First-principles data

monoclinic HfO2, Sr–Cu complex (Sr_Hf–Cu_i), charge 0, spin 1/2, about C1 symmetry, nucleus: Hf with 7 O at 2.04 to 2.24 Å and 1 Cu at 2.55 Å, 2.55 Å from the atom with the most spin by PBEsol on HSE06 geometries (remark: hardly checked against measurements for such a metal; the isotropic part lacks core polarization) -> isotropic hyperfine coupling constant of ¹⁷⁷Hf -5.85 MHz, ¹⁷⁷Hf dipolar HFC A_dip (A∥ = A_iso + 2A_dip) -0.22 MHz